Calculated properties

phonons at Γ and the response to a field (r2SCAN+rVV10) gives ordered K0.5Na0.5GaSb4 in Pmn21 (temperature: 600, bands: hse06, carriers: electrons, doping: 19) a zero-frequency dielectric constant ε(0) given to AMSET of 16.6 and an effective polar optical phonon energy ħω_po of 13 meV.

r²SCAN predicts that CrB-type yttrium monosilicide has a net magnetization of 0.00 μ_B/atom.

Boltzmann equation in the hybrid HSE06 gives ZrHf2O3 in P-62m (temperature: 300) a phonon ⟨Γ/ω⟩ at 300 K (HSE06, BTE) of 0.42 % and an off-diagonal fraction κOD/κL at 300 K from phonon Boltzmann transport at the HSE06 level of 0.96 %.

r²SCAN gives the (0001) TiLiB4 surface in P6/mmm an electron work function of 2.41 eV.

r²SCAN gives Bi2Mg2Ba in P-3m1 an elastic shear modulus of 24 GPa and an elastic modulus (E) of 59 GPa.

r2SCAN+rVV10 gives the (010) titanium diphosphate surface in Fdd2 a surface formation energy of 0.81 J m⁻².

GGA-PBEsol predicts that Be5Ba in P6/mmm has a theoretical density of 3.65 g/cm3, an E_compound − E_competing phases of 436 meV/atom and a total DOS at the Fermi energy of 0.37 per eV per atom.

r2SCAN+U gives nickel(II) dichromate in P21 a net magnetization of 0.00 μ_B/atom.

r²SCAN predicts that Ta6Mg3O11 in P-3m1 has a ΔHf of -2.68 eV atom⁻¹.

r²SCAN predicts that the (11-20) Ga3Ni4Mn surface in R-3m has a surface formation energy of 1.45 J m⁻².

HSE predicts that wurtzite-stannite AZTS has a theoretical VBM–CBM gap of 1.50 eV.

PBEsol with the coupling to phonons predicts that TaTi2Hf3N6 in Cm (remark: relaxed again into space group C2/m) has a linear specific heat coefficient of 23.95 mJ/(mol K²).

HSE predicts that SrLaTiN3 in C2/c has a theoretical minimum direct energy gap of 2.93 eV.

HSE gives Hf3MgC2N2 in R-3m a theoretical VBM–CBM gap of 0.00 eV.

r2SCAN+rVV10 predicts that the (013) PdNa2TeSe surface in Imm2 has a surface formation energy of 0.44 J m⁻².

HSE gives NiFeV2Ge2 in P-4m2 a theoretical VBM–CBM gap of 0.65 eV.